Simulation summary

Compound, Space group, Functional, Result
RbMgSbO4·6H2O, "Pmn21, No. 31", an optimally tuned hybrid with spin-orbit coupling, calculated bandgap energy 7.14 eV
ilmenite O3SnTi, -, "AMSET without the carriers' screening of phonons (r2SCAN's bands fitted to HSE06's, with spin-orbit coupling)", μp at 900 K from AMSET 14 cm² V⁻¹ s⁻¹; AMSET-calculated p-type power factor maximized over carrier concentration at 900 K 3.1 μW/(cm K²); AMSET-predicted Seebeck coefficient α at nh = 10¹⁹ cm⁻³ and T = 900 K 299 uV/K; p-type zT_max at 900 K for an assumed κ_lat 0.23; hole mobility μh at 900 K along the second-highest-mobility axis (AMSET) 16 cm² V⁻¹ s⁻¹; intrinsic hole–polar-phonon scattering rate at 900 K 279.7 per ps